Computed values

DFT (r2SCAN) predicts that Pb1 S2 Sn1 (R-3m) has a calculated lowest direct bandgap of 0.08 eV. DFT (r2SCAN) predicts that LiIrS2 (Pnma) has a calculated lowest direct bandgap of 1.29 eV. DFT (PBEsol) gives Au2 Ba1 H2 (R3m) a ΔEf of -0.4 eV per atom. DFT (PBEsol) gives Ag1 Au1 Sr2 (Amm2) a logarithmically averaged phonon energy ħω_log of 8.6 meV and a λep⟨(ħω)²⟩ of 23 meV². DFT (PBE) gives Cu1 Si1 Zr1 (P63/mmc) an average volume per atom of 16 Å³ per atom. r²SCAN+U gives Mn1 Ni1 O6 Tl2 (P21/c) a ΔEf of -1.2 eV per atom. DFT (r2SCAN) gives As2 Ca1 Cu2 Na1 (P-3m1) a ρph(300 K) along the most conductive axis of 8.89 μΩ cm. DFT (r2SCAN) gives B4 Sc1 U1 (P6/mmm) a net magnetization of 0.2 μB per atom.